First-principles data

Formula  Symmetry  Case  Method  Remark  Isotropic ¹⁷O hyperfine coupling a [MHz]  Axial ¹⁷O hyperfine coupling b (A∥ = a + 2b) [MHz]  Quadrupole coupling eQVzz/h of ¹⁷O [MHz]  Net spin on the atom (in its Voronoi cell) [electrons]
o-hafnia  #29  Y-Zr pair (Y_Hf–Zr_Hf), charge 0, spin 1/2, about C1 symmetry, nucleus: O with 3 Hf at 2.05 to 2.15 Å, 2.7 Å from the atom with the most spin  DD-PBE0 on HSE06 geometries  the electron may be partly the host's own  -5.24  -6.91  1.06  0.039